DFT results

formula	symmetry	case	method	result	experiment
hexagonal CsV$_3$GeSb$_4$	P6/mmm	-	r²SCAN	formation energy -0.34 eV atom⁻¹	-
triclinic K$_3$Ni$_2$O$_5$	P$\bar{1}$	-	r2SCAN+U	mean atomic volume 16.1 A^3/atom	-
tetragonal Cs$_2$LiAgCl$_6$	I4/mmm	-	HSE	theoretical lowest direct bandgap 1.52 eV	-
orthorhombic BaPbHfO$_4$	Pnma	-	HSEsol	mean atomic volume 15.8 A^3/atom	-
AcCuNb2O7	P4/mmm	-	HISS	band gap calculated with HISS 2.15 eV; offset of the lowest direct gap above the band gap calculated with HISS 0.96 eV	-
tetragonal AgYS$_2$	I4$_1$md	-	r²SCAN	formation energy -1.54 eV atom⁻¹	-
Sn	R-3	-	r²SCAN	formation energy 0.10 eV atom⁻¹	Sn (grey, Fd-3m): formation enthalpy -2.1 kJ/mol, or -0.0218 eV/atom (relative to white Sn)
orthorhombic Mn$_3$Al$_2$Si$_4$	C222	NM calculation	r²SCAN	formation energy -0.17 eV atom⁻¹	-
orthorhombic MoOs$_2$Ir	Cmcm	-	r²SCAN	mean atomic volume 14.4 A^3/atom	-
tetragonal PtInGa	P4/nmm	-	r²SCAN	G 25 GPa; E 71 GPa	-
PaVF6	#225	-	r2SCAN+U	crystal density 4.21 g/cc; energy above the convex hull of competing phases 35 meV per atom	-
orthorhombic UTaN$_3$	Cmcm	-	r²SCAN	largest atom-resolved magnetic moment 1.26 μB; saturation magnetic polarisation J$_s$ 0.00 T; energy advantage of parallel spin alignment over the best alternative arrangement -44.9 meV per magnetic atom	-
K2MgC4	P42/nnm	-	r²SCAN	crystal density 1.63 g/cc; E$_{coh}$ 4.65 eV atom⁻¹	-
alpha-iron(III) oxide	R$\bar{3}$c	-	GGA-PBE	formation energy -1.02 eV atom⁻¹	formation enthalpy -824.2 kJ/mol, or -1.708 eV/atom (α, 298 K)
tetragonal Ni$_{11}$Ga$_9$	P4/m	-	r²SCAN	mean atomic volume 11.8 A^3/atom	-
NiCrF6	R-3	-	r2SCAN+U+rVV10 fit to orders, Monte Carlo	Curie point from a fit to magnetic orderings 54 K	-